NaN3 (R-3m) by PET-MAD-S 1.6 (machine-learned potential) (remark: without LO-TO splitting) → highest phonon wavenumber at q = 0 (without LO–TO splitting) 2200 cm-1